## RhGa<sub>3</sub> in P4<sub>2</sub>/mnm
DFT (r2SCAN) results
rms electron velocity at the Fermi level: 3.77 10⁵ m/s

## MnRuAs in P4/nmm
DFT (r2SCAN) results
rms electron velocity at the Fermi level: 2.61 10⁵ m/s
majority-spin plasma frequency squared minus minority-spin plasma frequency squared: 0.0 eV²

## TaNiB<sub>2</sub> in Pnma
DFT (r2SCAN) results
rms electron velocity at the Fermi level: 4.17 10⁵ m/s

## 1T-niobium ditelluride
DFT (r2SCAN) results
rms electron velocity at the Fermi level: 4.68 10⁵ m/s
mean in-plane plasma energy ħω_p from r²SCAN: 4.24 eV

## Zr5TiTe2 in C2
DFT (r2SCAN) results
rms electron velocity at the Fermi level: 1.51 10⁵ m/s

## zirconium dodecaboride in Fm-3m
DFT (r2SCAN) results
rms electron velocity at the Fermi level: 11.88 10⁵ m/s

## ScRuGe in P-62m
DFT (r2SCAN) results
rms electron velocity at the Fermi level: 4.18 10⁵ m/s

## ordered MnCu<sub>2</sub>In<sub>0.5</sub>Al<sub>0.5</sub> in R-3m
DFT (r2SCAN) results
rms electron velocity at the Fermi level: 8.78 10⁵ m/s
majority-spin plasma frequency squared minus minority-spin plasma frequency squared: 25.8 eV²

## Pt<sub>3</sub>AuB in P-62m
DFT (r2SCAN) results
rms electron velocity at the Fermi level: 6.51 10⁵ m/s

## Y<sub>3</sub>Ir in Pnma
DFT (r2SCAN) results
rms electron velocity at the Fermi level: 1.75 10⁵ m/s

## AuSe<sub>6</sub>Cl<sub>2</sub> in P-1
DFT (r2SCAN) results
rms electron velocity at the Fermi level: 3.97 10⁵ m/s
ratio of the largest to the intermediate plasma frequency (r2SCAN): 4.1

## Ba<sub>4</sub>Pd<sub>3</sub>P<sub>5</sub> in R3
DFT (r2SCAN) results
rms electron velocity at the Fermi level: 1.70 10⁵ m/s